{"formula": "C8H28F6N2O4V2", "sg": "P-1", "case": "under 0.5 GPa pressure", "xc": "rVV10", "remark": "without LO-TO splitting", "highest-frequency Γ mode without LO–TO splitting [cm-1]": 3204}
{"formula": "MoZrN2", "sg": "R-3m", "xc": "MACE-MPA-0 (machine-learned potential)", "remark": "without LO-TO splitting", "highest-frequency Γ mode without LO–TO splitting [cm-1]": 430}
{"formula": "Hg4P6N12O", "sg": "I-43m", "xc": "LDA", "remark": "without LO-TO splitting", "highest-frequency Γ mode without LO–TO splitting [cm-1]": 1154}
{"formula": "Au2CuSbS4", "sg": "I-42m", "xc": "PET-MAD-S 1.6 (machine-learned potential)", "remark": "without LO-TO splitting", "highest-frequency Γ mode without LO–TO splitting [cm-1]": 297}
{"formula": "Al4GaCe2Si", "sg": "Amm2", "xc": "SevenNet-l3i5 (machine-learned potential)", "remark": "doubtful: it relaxed to a cell whose proportions differ from the given one's by over 8%; without LO-TO splitting", "highest-frequency Γ mode without LO–TO splitting [cm-1]": 315}
{"formula": "C6H15N3O7", "sg": "P21", "case": "at 3 GPa", "xc": "HSE06+D3(BJ)", "remark": "without LO-TO splitting", "highest-frequency Γ mode without LO–TO splitting [cm-1]": 3506}
{"formula": "CuMg2O2Cl2", "sg": "I4/mmm", "xc": "MACE-MPA-0 (machine-learned potential)", "remark": "without LO-TO splitting", "highest-frequency Γ mode without LO–TO splitting [cm-1]": 760}
{"formula": "ZnFe3S4", "sg": "P-43m", "xc": "MACE-MPA-0 (machine-learned potential)", "remark": "not the ground state; without LO-TO splitting", "highest-frequency Γ mode without LO–TO splitting [cm-1]": 266}
{"formula": "C6H11I3N2O", "sg": "P21/c", "case": "at 2 GPa", "xc": "PBEsol", "remark": "without LO-TO splitting", "highest-frequency Γ mode without LO–TO splitting [cm-1]": 3435}
{"formula": "ZrAuGa", "sg": "P63/mmc", "xc": "PET-OMat-S (machine-learned potential)", "remark": "without LO-TO splitting", "highest-frequency Γ mode without LO–TO splitting [cm-1]": 215}
{"formula": "AlIn5As4Sb2", "sg": "P3m1", "xc": "PET-OMAD-S (machine-learned potential)", "remark": "without LO-TO splitting", "highest-frequency Γ mode without LO–TO splitting [cm-1]": 344}
{"formula": "UHg2", "sg": "P6/mmm", "case": "+3.6% biaxial strain in the (0001) plane, other dimensions held", "xc": "PBEsol", "remark": "without LO-TO splitting", "highest-frequency Γ mode without LO–TO splitting [cm-1]": 96}